First-principles data

We ran r2SCAN on the neutral O vacancy (V_{O}) in rhombohedral NiSn(BO3)2 (space group R-3) and found that its vacancy-induced change in total magnetic moment is 0.00 μB.
When hexagonal Np2Ni3Si (space group P6_3/mmc) is calculated with r2SCAN, the root-mean-square Fermi speed ⟨v_F²⟩^(1/2) is 1.50 10⁵ m/s, the ħω_p,a is 1.80 eV, the ωp,b is 1.80 eV and the plasma frequency ωp along c is 2.47 eV.
We ran r2SCAN on the (0001) rhombohedral Na2AgIn2 surface (space group R-3m) and found that its work function Φ is 2.20 eV.
We ran a fit to the RPA's screening (on r2SCAN's bands) on trigonal yttrium oxyfluoride and found that its screening wave vector is 1.47 Å⁻¹.